DFT results

Within optB88-vdW//rev-vdW-DF2, Si3H8 on nickel-terminated δ-Ni2Si(100) (axes b < a < c) with a pre-existing silicon coverage of 13.4 atoms per nm² (lateral cell area: 1.05 nm²) (remark: the same calculation in rev-vdW-DF2 missed its lab check on clean surfaces; an adsorbate has partly split; it may split as it lands; it binds differently on the clean surface) is found to have a shift in adsorption energy vs. the clean surface (positive if weaker) of 2.50 eV.
Within rev-vdW-DF2, adsorbed SiH2I2 on the silicon-terminated (10-12) surface of TaSi2 already bearing 7.9 CH3O per square nanometer (lateral cell area: 1.53 nm²) (remark: this method missed its lab check on clean surfaces; the surface itself rearranges; the layer rearranges into a lower form than its reference; an adsorbed state may be short-lived; it may split as it lands; the layer has a lower arrangement that the search missed; the search may have missed a lower arrangement of the layer; may include a further rebuilding of the surface; it binds differently on the clean surface) is found to have a shift in adsorption energy vs. the clean surface (positive if weaker) of 0.77 eV.
Al(CH3)2Cl adsorbed on F-precovered (13.0 nm⁻²) Al-terminated RuAl(100) (lateral cell area: 1.07 nm²) was studied in r2SCAN+rVV10//rev-vdW-DF2 (remark: the same calculation in rev-vdW-DF2 missed its lab check on clean surfaces; the surface itself rearranges; the layer rearranges into a higher form than its reference, and a lower one may exist; an adsorbed state may be short-lived; it binds differently on the clean surface), where its shift in adsorption energy vs. the clean surface (positive if weaker) equals 0.20 eV.
SiH2Cl on iPr-dad-precovered Ni/Si-terminated NiSi(111) (0.6 iPr-dad/nm²) (1.54 nm² cell, iPr-dad: 1,4-diisopropyl-1,4-diazabutadiene) was studied in r2SCAN+rVV10//rev-vdW-DF2 (remark: the same calculation in rev-vdW-DF2 missed its lab check on clean surfaces; the clean surface's cell may differ in width), where its shift in adsorption energy vs. the clean surface (positive if weaker) equals -0.08 eV.
Within optB88-vdW//rev-vdW-DF2, Ru(dmbd)(CO)3 adsorbed on Ru(10-15) precovered with 1.2 dmbd per nm² (1.69 nm² cell, dmbd: 2,3-dimethylbutadiene) (remark: the same calculation in rev-vdW-DF2 missed its lab check on clean surfaces; an adsorbed state may be short-lived; it may split as it lands) is found to have a shift in adsorption energy vs. the clean surface (positive if weaker) of 0.50 eV.
Within rev-vdW-DF2, AlH(CH3)2 on iPr-dad-precovered Al/Ni-terminated NiAl(110) (1.2 iPr-dad/nm²) (1.64 nm² cell, iPr-dad: 1,4-diisopropyl-1,4-diazabutadiene) (remark: this method missed its lab check on clean surfaces; the clean surface's cell may differ in width) is found to have a shift in adsorption energy vs. the clean surface (positive if weaker) of -0.05 eV.
Within optB88-vdW//rev-vdW-DF2, WBr5 adsorbed on (112)-oriented, Si-terminated tetragonal WSi2 after prior adsorption of 5.6 Br atoms/nm² (lateral cell area: 1.24 nm²) (remark: the same calculation in rev-vdW-DF2 missed its lab check on clean surfaces; the surface itself rearranges; the layer rearranges into a higher form than its reference, and a lower one may exist; the layer has a lower arrangement that the search missed; it binds differently on the clean surface) is found to have a shift in adsorption energy vs. the clean surface (positive if weaker) of 2.76 eV.
Within RPBE//rev-vdW-DF2, AlH(CH3)2_ad on the RhAl(110) facet terminated by both Al and Rh and already bearing CH3 at a surface density of 7.9 nm⁻² (lateral cell area: 1.01 nm²) (remark: the same calculation in rev-vdW-DF2 missed its lab check on clean surfaces; a bond is so stretched that an adsorbate may be little more than its pieces; it binds differently on the clean surface) is found to have a shift in adsorption energy vs. the clean surface (positive if weaker) of 1.78 eV.
Mo(CH2CHCH2)4 on Mo(110) with 2.9 preadsorbed CH2CHCH2 per nm² (lateral cell area: 1.75 nm²) was studied in RPBE//rev-vdW-DF2 (remark: the same calculation in rev-vdW-DF2 missed its lab check on clean surfaces; the layer rearranges into a higher form than its reference, and a lower one may exist; the search may have missed a lower arrangement of the layer; it binds differently on the clean surface), where its shift in adsorption energy vs. the clean surface (positive if weaker) equals 1.47 eV.
adsorbed SiH3CH3 on the silicon-terminated (10-12) surface of NbSi2 already bearing 7.8 CH3 per square nanometer (lateral cell area: 1.53 nm²) was studied in RPBE//rev-vdW-DF2 (remark: the same calculation in rev-vdW-DF2 missed its lab check on clean surfaces; the surface itself rearranges; may include a further rebuilding of the surface; it binds differently on the clean surface), where its shift in adsorption energy vs. the clean surface (positive if weaker) equals 0.21 eV.
Ir(C2H4)2(acetylacetonate) adsorbed on the Ir(111) surface pre-covered by 6.2 CH3 species per nm² (1.61 nm² cell, acac: acetylacetonate) was studied in rev-vdW-DF2 (remark: this method missed its lab check on clean surfaces; it may split as it lands; it binds differently on the clean surface), where its shift in adsorption energy vs. the clean surface (positive if weaker) equals 1.76 eV.
Si3H8 adsorbed on Si-terminated C54-TiSi2(111) precovered with 3.9 (Cp) per nm² (lateral cell area: 1.82 nm²) was studied in optB88-vdW//rev-vdW-DF2 (remark: the same calculation in rev-vdW-DF2 missed its lab check on clean surfaces; it may split as it lands; an adsorbed state may be short-lived; the layer has a lower arrangement that the search missed; the clean surface's cell may differ in width; it binds differently on the clean surface), where its shift in adsorption energy vs. the clean surface (positive if weaker) equals 0.07 eV.